{"compound": "Cd3 Hf3 Os4 Zr3", "space_group": "I4mm, No. 107", "method": "DFT-r2SCAN", "crystallographic density D_x [g/cm3]": 12.90, "formation energy ΔE_cp relative to the most competing phases [meV/atom]": 53, "cohesive energy per atom [eV/atom]": 5.98, "D(E_F) [per eV per atom]": 0.51}
{"compound": "Bi6 Hf9 Te16", "space_group": "P3, No. 143", "method": "r2SCAN+rVV10", "crystallographic density D_x [g/cm3]": 8.11, "formation energy ΔE_cp relative to the most competing phases [meV/atom]": 58, "cohesive energy per atom [eV/atom]": 4.45, "D(E_F) [per eV per atom]": 0.26}
{"compound": "Au5 Br3 Cs6 K2", "space_group": "P4/mmm, No. 123", "method": "r2SCAN+rVV10", "crystallographic density D_x [g/cm3]": 6.15, "formation energy ΔE_cp relative to the most competing phases [meV/atom]": 14, "cohesive energy per atom [eV/atom]": 2.83}
{"compound": "Ca2 Cl1 Cu1 O2", "space_group": "R3̄m, No. 166", "method": "DFT-r2SCAN", "crystallographic density D_x [g/cm3]": 3.24, "cohesive energy per atom [eV/atom]": 4.94}